DFT results

[LAK on r2SCAN geometries] a-InGaZnO4 (cooling rate 270 K/ps), Zn atom (bonded to 4 O; 3.66 Å from the defect) at interstitial H (charge +1; as a hydroxyl; nearest metals Ga at 2.3 Å, Ga at 2.5 Å, In at 3.2 Å, Ga at 3.4 Å and In at 3.5 Å) (remark: such values missed their lab check; a learned potential made the glass; includes a lasting rearrangement of the glass): ⁶⁷Zn quadrupolar coupling constant C_Q = 19.2 MHz